Calculated properties

Formula; Space group; System; Theory; Result
cubic PbO2; Fm-3m, cubic; -; r2SCAN+D3(BJ); "DOS near E_F (about ±0.2 eV) 0.246 states/eV per atom; Fermi-surface average of v_F 2.137 10⁵ m/s"
tetragonal Al3Mo2Cu; P4/mmm, tetragonal; +2% biaxial strain in the (001) plane; HSE06 hybrid DFT; "DOS near E_F (about ±0.2 eV) 0.407 states/eV per atom; elastic strain energy 10.51 meV atom⁻¹; average of the two in-plane principal stresses (tension taken as positive) 5.349 GPa"